Relaxed structures from a DFT study of the reaction MoI4* → MoI3* + I* on Si-terminated tetragonal MoSi2(112) precovered with 19.4 Mo per nm²

They can include metastable forms and reference structures, such as a clean host or a free molecule. Learned potentials proposed many of the starting structures, and made any amorphous part.

A slab (Mo48Si60), relaxed in rev-vdW-DF2 with the first 48 atoms held:
108
Lattice="12.8556 0 0 -3.222 9.6417 0 0 0 27.5" pbc="T T F"
Si 3.178 3.18 6
Si 9.606 3.18 6
Si -0.039 6.394 6
Si 6.389 6.394 6
Si 3.172 9.608 6
Si 9.6 9.608 6
Si 5.609 2.397 6.673
Si 12.036 2.397 6.673
Si 2.392 5.611 6.673
Si 8.82 5.611 6.673
Si -0.825 8.825 6.673
Si 5.603 8.825 6.673
Mo 1.581 1.583 7.321
Mo 8.009 1.583 7.321
Mo 4.793 4.797 7.321
Mo 11.22 4.797 7.321
Mo 1.576 8.011 7.321
Mo 8.004 8.011 7.321
Si 3.982 0.769 7.968
Si 10.41 0.769 7.968
Si 0.765 3.983 7.968
Si 7.193 3.983 7.968
Si 3.977 7.197 7.968
Si 10.404 7.197 7.968
Si 3.196 3.199 8.641
Si 9.624 3.199 8.641
Si -0.02 6.413 8.641
Si 6.407 6.413 8.641
Si 3.191 9.627 8.641
Si 9.619 9.627 8.641
Mo 5.597 2.385 9.289
Mo 12.024 2.385 9.289
Mo 2.38 5.599 9.289
Mo 8.808 5.599 9.289
Mo -0.836 8.813 9.289
Mo 5.591 8.813 9.289
Si 1.57 1.571 9.937
Si 7.997 1.571 9.937
Si 4.781 4.785 9.937
Si 11.209 4.785 9.937
Si 1.564 7.999 9.937
Si 7.992 7.999 9.937
Si 4 0.787 10.609
Si 10.428 0.787 10.609
Si 0.784 4.001 10.609
Si 7.212 4.001 10.609
Si 3.995 7.215 10.609
Si 10.423 7.215 10.609
Mo 3.187 3.191 11.272
Mo 9.615 3.184 11.273
Mo -0.038 6.392 11.278
Mo 6.403 6.409 11.267
Mo 3.182 9.623 11.278
Mo 9.609 9.618 11.271
Si 5.591 2.385 11.928
Si 12.016 2.378 11.943
Si 2.365 5.589 11.917
Si 8.806 5.594 11.917
Si -0.836 8.803 11.907
Si 5.594 8.814 11.935
Si 8.024 1.602 12.539
Si 4.797 4.819 12.548
Si 1.595 1.594 12.567
Si 11.233 4.784 12.588
Si 1.568 8.002 12.563
Si 8.016 8.017 12.562
Mo 4.01 0.769 13.19
Mo 7.199 4.018 13.24
Mo 3.971 7.241 13.181
Mo 10.436 7.21 13.212
Mo 10.443 0.781 13.258
Mo 0.788 3.99 13.252
Si 0.019 0.005 13.913
Si 9.623 3.193 13.926
Si 6.438 6.445 13.943
Si 3.182 9.629 13.939
Si 3.205 3.217 13.958
Si -0.078 6.33 14.01
Si 8.831 5.547 14.6
Si 2.41 5.631 14.553
Si -0.785 8.866 14.553
Si 5.66 2.503 14.66
Si 5.656 8.903 14.691
Si 12.029 2.321 14.759
Mo 8.048 1.653 15.1
Mo 4.807 4.952 15.104
Mo 8.143 8.042 15.137
Mo 1.692 1.589 15.154
Mo 11.176 4.724 15.205
Mo 1.521 7.955 15.174
Mo 4.239 0.784 15.937
Mo -2.31 7.218 15.932
Mo 3.969 7.411 15.931
Mo 0.964 3.974 16.057
Mo 7.054 4.192 16.196
Mo 10.445 0.678 16.274
Mo 0.041 0.352 16.581
Mo 3.854 3.166 16.575
Mo 6.343 7.117 16.602
Mo 0.089 6.428 16.748
Mo 9.49 3.138 16.76
Mo 2.578 5.588 17.097
Mo 8.755 5.738 17.087
Mo -0.729 8.913 17.099
Mo 6.336 1.853 17.183
Mo 4.806 9.569 17.238
Mo 11.813 2.993 17.276
Mo 2.44 8.8 17.539
